Within r2SCAN+rVV10, cubic La3SiCl3 (space group I4132) is found to have a crystallographic density Dx of 4.36 g/cm3, an E_compound − E_competing phases of -33 meV atom⁻¹, an atomization energy per atom of 5.05 eV/atom and a D(EF) of 0.37 per eV per atom.

rhombohedral Mn3FeSi4 (space group R3) was studied in r2SCAN, where its lowest E_f (antisite pair) equals 0.06 eV.

Within HSE06, K2NiF4-type Rb2ZnF4 (space group I4/mmm) is found to have a calculated min. direct gap of 7.79 eV, a calculated band gap with SOC of 6.73 eV, a crystallographic density Dx of 4.32 g/cm3 and an E_compound − E_competing phases of -12 meV atom⁻¹.

cubic PaRu2Al (space group Fm-3m) was studied in r2SCAN, where its crystallographic density Dx equals 11.12 g/cm3, its atomization energy per atom equals 6.23 eV/atom and its D(EF) equals 0.492 per eV per atom.

Within HSE06, monoclinic CaY2Te4 (space group P2/m) is found to have a calculated min. direct gap of 1.22 eV and a calculated band gap with SOC of 0.91 eV.

Within PBEsol, Rb3BaNb4(PO4)8 (space group C2/m) (remark: the magnetic order is undecided) is found to have a magnetization M of 0.02 μB per atom.

The (311) surface of PrPt2 (space group Fd-3m) was studied in r2SCAN, where its surface energy γ equals 1.49 J m⁻².

monoclinic OsPt15B16 (space group Cm) was studied in r2SCAN, where its incompressibility equals 202 GPa.

NdCu4Ag (space group F-43m) was studied in r2SCAN+rVV10, where its incompressibility equals 118 GPa.

Within HSE06, PdMo7Se16 (space group P1) is found to have a calculated E_gap of 0.72 eV.

monoclinic Pb16Zn4HfTi3Nb8O48 (space group Cm) was studied in HSE06, where its calculated E_gap equals 2.79 eV.

Within r2SCAN+rVV10, spinel CuHf2S4 is found to have an E_f of -1.52 eV/atom.

hexagonal YZnGa (space group P63/mmc) was studied in r2SCAN, where its V/N equals 20.1 A^3/atom.

Within r2SCAN, the (010) surface of ScReAl (space group Cmcm) is found to have a surface energy γ of 1.85 J m⁻².

Within r2SCAN+rVV10, a neutral Te vacancy in hexagonal GaTe (space group P63/mmc) (Te-rich) is found to have a formation energy E_f of 2.96 eV.

Within the study of doping limits (r2SCAN+rVV10, against HSE06's band edges), orthorhombic HfGeSe3 (space group Pnma) is found to have an n-type doping limit (E_CBM − EF) of 0.12 eV, an EF − EV at the p-type doping limit of -0.09 eV and a lower of the two doping limits, each measured into the gap from its band edge of -0.09 eV.